DFT results

With r2SCAN+D3(BJ), we obtain for BiSbS3 [Pmn2_1] (remark: without LO-TO splitting) a top zone-centre optical mode of 326 cm^-1. Calculations on MgCaS2 [R-3m] with HSE06+BSE yield a binding energy Eb of the lowest-energy direct exciton of 0.447 eV and a refractive index n at 589 nm with electron-hole interaction of 2.456. With PET-MAD-S 1.6 (machine-learned potential), we obtain for In2Ga2NSb3 [P3m1] (+1.2% shear strain between [11-20] and [0001]) (remark: without LO-TO splitting) a top zone-centre optical mode of 521 cm^-1. With PBEsol+DMFT, we obtain for TaNiCo4 [F-43m] a maximum long-time d-shell magnetic moment in the paramagnetic phase of 0.484 μB, a largest instantaneous d-shell moment m_inst of 1.508 μB and a quasi-particle mass in units of the bare band mass of 1.839. With optB88-vdW, we obtain for Pb4Se2STe [Cmmm] (remark: doubtful: it includes the strain energy of another functional's geometry) an E_mix (ref. Pb4Se3Te and Pb4S3Te, both Cmmm) of -7.324 meV/atom. With PET-MAD-S 1.6 (machine-learned potential), we obtain for MgCdO2 [Pmmn] a compression modulus of 148 GPa. With TASK, we obtain for Al2BP3 [I-4m2] (+6.75% shear strain between [001] and [110]) a calculated band gap Eg of 1.31 eV. Calculations on HgSb2 [I4_122] with HSE06 hybrid DFT yield a mean atomic volume of 32.3 Å3/atom. With r2SCAN meta-GGA, we obtain for GaPS2TeSe [P1] (on the lattice of AlPS2TeSe) a static k value of 9.1. With DFT-LDA, we obtain for wurtzite InP a total energy per atom referenced to the zinc-blende (B3) structure of 5.58 meV/atom. Calculations on Si [Ia-3] (+1% biaxial strain in the (110) plane) with LAK yield a calculated band gap Eg of 0.00 eV. Experimentally, unstrained Si (BC8, Ia-3) has a band gap of 0.03 eV (direct). Calculations on Fe2AlSi [P4/mmm] (-3.6% biaxial strain in the (100) plane) with DFT-LDA yield an electronic density of states near the Fermi level (within about 0.2 eV) of 0.745 states/eV per atom, an average Fermi velocity of 3.111 10⁵ m/s, a strain energy Es of 38.02 meV/atom and an average in-plane stress (tensile positive) of -17.16 GPa.